Simulation summary

Formula & Space group & Case & Method & Remark & Result \\
\hline
the reaction RuCl2(CO)* → RuCl(CO)* + Cl* on Al-terminated RuAl(100) & - & - & harmonic transition-state theory on optB88-vdW//rev-vdW-DF2 & the same calculation in rev-vdW-DF2 missed its lab check on barriers & log10 of the forward rate constant in s⁻¹ (200 °C) 11.4; log10 of the forward rate constant in s⁻¹ (300 °C) 11.6; log10 of the forward rate constant in s⁻¹ (400 °C) 11.8; log10 of the backward rate constant in s⁻¹ (300 °C, per site at unit coverages) 8.6 \\
D019 MgCd$_{3}$ & - & structure optimized with r2SCAN & HSE06 + Boltzmann transport with a constant mean free path & the same calculation in r2SCAN missed its lab check & ordinary weak-field Hall coefficient at 295 K (negative if electron-like) (field along a) 1.54 ×10⁻¹⁰ m³/C; ordinary weak-field Hall coefficient at 295 K (negative if electron-like) (field along c) 0.533 ×10⁻¹⁰ m³/C; ordinary weak-field Hall coefficient at 295 K (negative if electron-like) (averaged over directions) 1.20 ×10⁻¹⁰ m³/C \\
net deposition reaction NbCl$_{5}$ (g) + 13⁄2 SiH$_{2}$I$_{2}$ (g) -> NbSi$_{2}$ (s) + 5⁄4 SiCl$_{4}$ (g) + 13⁄4 SiI$_{4}$ (g) + 13⁄2 H$_{2}$ (g) & - & - & CCSD(T) with measured sublimation enthalpies and rev-vdW-DF2's formation energy of the solid & - & reaction enthalpy at 298 K -3.59 eV \\
alpha-quartz SiO2 & P3221 & C on Si's site next to Ga on Si's site, charge 0, spin 1/2, about C1 symmetry & r2SCAN on HSE06 geometries & - & net spin on all the C atoms 0.00 electrons; net spin on all the Ga atoms 0.00 electrons; net spin on all the O atoms 1.01 electrons; net spin on all the Si atoms -0.01 electrons \\
bare W(110) & - & MoCl5 adsorbed on a full inhibitor layer of trimethylamine (bound by NMe3 → C3H8N* + ½ H2; 3.4 per nm²), less one molecule per cell,, 1.48 nm² cell & r2SCAN+rVV10 & - & shortest distance from the molecule's Cl to the surface's W 2.39 Å; shortest distance from the molecule's Mo to the surface's W 2.59 Å; height of the precursor's Mo above the undisturbed layer's top heavy atom -0.8 Å; net Bader charge of the adsorbed molecule -1.85 e \\
cleavage of hydrogen from surface-bound CH$_{2}$, with CH and H both staying adsorbed, on θ-CuAl$_{2}$(001) terminated by aluminum & - & - & rev-vdW-DF2 & the surface itself rearranges & C-H distance in the transition state (breaking bond) 1.60 Å; magnitude of the transition state's imaginary frequency (rigid slab) 1234 cm-1; net Bader charge on the adsorbate in the transition state -2.12 e; zero-point correction to the forward barrier -0.19 eV \\
gaseous Al(CF3)2 & - & name: bis(trifluoromethyl)aluminium & B2GP-PLYP-D3(BJ)//ωB97X-D3(BJ) & not checked against measurements & vertical ionization energy 9.16 eV; adiabatic ionization energy (the cation is rearranged) 4.94 eV; vertical electron affinity 2.04 eV; adiabatic electron affinity 2.55 eV; anion vertical detachment energy 3.00 eV \\
polar orthorhombic (Pca21) Hf0.5Zr0.5O2 with Fe on 6.25% of the cation sites and compensating vacancies on 1.56% of the O sites & - & stress-free, one quasi-random Hf15Zr15Fe2O63 cell, single domain, axis 1 the long one and 3 along the polarization as counted from fluorite & LDA & not checked against measurements & elastic constant C11 360 GPa; elastic constant C22 379 GPa; elastic constant C33 375 GPa; elastic constant C23 126 GPa; elastic constant C13 110 GPa; elastic constant C12 142 GPa \\